{"compound": "α-Al2O3", "space_group": "R-3c", "system": "interstitial Pt, in its lowest form at each charge", "method": "HSE06 hybrid DFT", "remark": "not checked against measurements", "(+2/+1) double donor level above the valence band [eV]": 3.82, "pressure dependence of the (+2/+1) level above EV, d(ET − EV)/dP [meV/GPa]": 3, "linear pressure coefficient of E_CBM − ε(+2/+1) [meV/GPa]": 49}
{"compound": "single W interstitial in the interior of a freestanding, 2% biaxially tensile-strained 2H-WSe2 monolayer", "method": "HSE06 hybrid DFT", "remark": "the same atoms are lower as another defect; a charge is only barely stable; such values missed their lab check", "(0/-1) acceptor level above the valence band [eV]": 1.72, "(0/-1) acceptor level below the conduction band [eV]": 0.07, "position of the 0/-1 defect transition level relative to E_vac [eV]": -3.84}
{"compound": "diamond cubic Si", "space_group": "Fd-3m, no. 227", "system": "nearest-neighbor O_i–v_Si pair, net spin 1 μB at charge +1 and 0 μB at charge 0", "method": "DD-r²SCAN", "(+1/0) donor level above the valence band [eV]": 0.09, "(+1/0) donor level below the conduction band [eV]": 1.06}
{"compound": "an adatom of C on free-standing monolayer 1T-PtSe2", "method": "dielectric-dependent range-separated hybrid r²SCAN", "remark": "the same atoms are lower as another defect; such values missed their lab check", "(+1/0) donor level above the valence band [eV]": 0.85, "(+1/0) donor level below the conduction band [eV]": 1.62, "position of the +1/0 defect transition level relative to E_vac [eV]": -5.59, "(0/-1) acceptor level above the valence band [eV]": 1.94, "(0/-1) acceptor level below the conduction band [eV]": 0.54, "position of the 0/-1 defect transition level relative to E_vac [eV]": -4.50}